r2SCAN+rVV10 gives one Ca atom on free-standing monolayer 1T-HfS2 with one S vacancy in the upper face (where it lands from above) (remark: this method missed its lab check) a height above the mid-plane of the sheet of 2.68 angstrom. r2SCAN+rVV10 predicts that one S atom on free-standing monolayer 1H-WS2 with one S vacancy in the upper face (at the top of the permeation barrier) (remark: bonds of the sheet break open; the guest pulls one of the sheet's atoms from its place; changing places with one of the sheet's atoms may be far easier) has a height above the sheet's mid-plane of -0.07 angstrom, an atoms-in-molecules (Bader) charge of the sulfur atom of -0.81 e, an on-site magnetic moment of S within the PAW radius of 0.00 μB, a nearest-neighbour S(guest)–W(sheet) separation of 2.20 angstrom, a max. atomic displacement (sheet) of 1.20 angstrom and a sheet distortion energy ΔE_dist of 7.45 eV. r2SCAN+rVV10 gives single Re atom on free-standing monolayer 1H-WSe2 with one Se of the top layer substituted by O (at the transition state for crossing the sheet) a height above the mid-plane of the sheet of -0.13 angstrom, an electrons lost by Re according to Bader charge analysis of 0.55 e, a Hirshfeld magnetic moment of Re of 0.40 μB, a total spin moment of the cell of 1 μB, a closest Re–O distance of 2.23 angstrom and a closest Re–W distance of 2.44 angstrom. r2SCAN+rVV10 gives one Ar atom on free-standing monolayer 1H-MoS2 with a vacancy of one Mo and three of its S neighbours (cut from the upper face) (trapped in its well within the hole) (remark: the defect has reconstructed, with an atom moved to another site) a height above the sheet's mid-plane of 3.51 angstrom, a lateral separation from the defect centre of 1.73 angstrom, an atoms-in-molecules (Bader) charge of the argon atom of -0.01 e, a nearest-neighbour Ar(guest)–Mo(sheet) separation of 4.15 angstrom, a nearest-neighbour Ar(guest)–S(sheet) separation of 3.72 angstrom and a hole widening, mean in-plane move of the nearest Mo atoms away from the penetrating species of 0.00 angstrom. r2SCAN+rVV10 predicts that one Y atom on free-standing monolayer 1H-MoTe2 with one Te vacancy in the upper face (at the transition state for passing through) (remark: the highest hop lies on one face, not in the crossing) has a height above the mid-plane of the sheet of -3.78 angstrom, an electrons lost by Y according to Bader charge analysis of 1.59 e, a Hirshfeld magnetic moment of Y of 0.02 μB, a total spin moment of the cell of 1 μB, a closest Y–Te distance of 2.69 angstrom and an E_def(sheet) of 3.84 eV.